Computed values

| Formula | Space group | System | Theory | Result |
|---|---|---|---|---|
| AuBa2Ca | P4/mmm | at the lattice parameters of Ba2SrAu | r²SCAN | resistivity times mean free path, ρλ (in the basal plane) 18.32 10⁻¹⁶ Ω m²; resistivity times mean free path, ρλ (along c) 26.10 10⁻¹⁶ Ω m² |
| AlCaNi2 | R-3m | at the lattice parameters of CaNi2Ga | GGA-PBEsol | resistivity times mean free path, ρλ (in the basal plane) 7.710 10⁻¹⁶ Ω m²; resistivity times mean free path, ρλ (along c) 26.65 10⁻¹⁶ Ω m² |
| AuO | P42/mmc | - | r²SCAN | resistivity times mean free path, ρλ (in the basal plane) 19.68 10⁻¹⁶ Ω m²; resistivity times mean free path, ρλ (along c) 17.06 10⁻¹⁶ Ω m² |
| MoRu3 | I4/mmm | - | r²SCAN | resistivity times mean free path, ρλ (in the basal plane) 6.080 10⁻¹⁶ Ω m²; resistivity times mean free path, ρλ (along c) 5.632 10⁻¹⁶ Ω m² |
| PtCoSi | P4/nmm | - | GGA-PBEsol | resistivity times mean free path, ρλ (in the basal plane) 10.55 10⁻¹⁶ Ω m²; resistivity times mean free path, ρλ (along c) 10.97 10⁻¹⁶ Ω m²; Poisson's ratio (Hill average) 0.373; longitudinal speed of sound in a polycrystal 5.147 km/s; transverse speed of sound in a polycrystal 2.318 km/s; elastic Debye temperature 335.8 K |
| ZrTi2Mo | P4/mmm | - | GGA-PBEsol | resistivity times mean free path, ρλ (in the basal plane) 5.360 10⁻¹⁶ Ω m²; resistivity times mean free path, ρλ (along c) 10.19 10⁻¹⁶ Ω m² |
| CRu2YZn2 | P4/mmm | - | GGA-PBEsol | resistivity times mean free path, ρλ (in the basal plane) 13.37 10⁻¹⁶ Ω m²; resistivity times mean free path, ρλ (along c) 19.79 10⁻¹⁶ Ω m²; Poisson's ratio (Hill average) 0.281; longitudinal speed of sound in a polycrystal 6.029 km/s; transverse speed of sound in a polycrystal 3.325 km/s; elastic Debye temperature 450.5 K |
| Ga2GeMg | P4/mmm | - | GGA-PBEsol | resistivity times mean free path, ρλ (in the basal plane) 6.788 10⁻¹⁶ Ω m²; resistivity times mean free path, ρλ (along c) 5.873 10⁻¹⁶ Ω m²; Poisson's ratio (Hill average) 0.421; longitudinal speed of sound in a polycrystal 3.681 km/s; transverse speed of sound in a polycrystal 1.356 km/s; elastic Debye temperature 174.9 K |
| TaTi2W2 | I4/mmm | - | GGA-PBEsol | resistivity times mean free path, ρλ (in the basal plane) 5.323 10⁻¹⁶ Ω m²; resistivity times mean free path, ρλ (along c) 11.70 10⁻¹⁶ Ω m²; Poisson's ratio (Hill average) 0.379; longitudinal speed of sound in a polycrystal 4.378 km/s; transverse speed of sound in a polycrystal 1.935 km/s; elastic Debye temperature 256.7 K |
| GeTaTi | I4/mmm | - | GGA-PBEsol | resistivity times mean free path, ρλ (in the basal plane) 12.88 10⁻¹⁶ Ω m²; resistivity times mean free path, ρλ (along c) 15.59 10⁻¹⁶ Ω m²; Poisson's ratio (Hill average) 0.385 |
| Si2CGe | P3m1 | - | r²SCAN | resistivity times mean free path, ρλ (in the basal plane) 26.40 10⁻¹⁶ Ω m²; resistivity times mean free path, ρλ (along c) 58.53 10⁻¹⁶ Ω m² |
| PtNiAl2 | I-4m2 | - | r²SCAN+rVV10 | resistivity times mean free path, ρλ (in the basal plane) 11.55 10⁻¹⁶ Ω m²; resistivity times mean free path, ρλ (along c) 20.02 10⁻¹⁶ Ω m² |